* LuB3O6 (Cc): r²SCAN (remark: without LO-TO splitting) highest zone-center phonon 1466 cm⁻¹
* Y4GeSi3O14 (Pm), (001) surface: r²SCAN surface energy 1.04 J/m²
* defect chalcopyrite cadmium gallium telluride, (102)-oriented surface: r²SCAN+rVV10 surface energy 0.50 J/m²
* Sc3Ir4In (Im-3m): Meep, on r²SCAN wire-grid extinction ratio at 365 nm 24.2 dB, wire-grid transmittance at 365 nm 67 %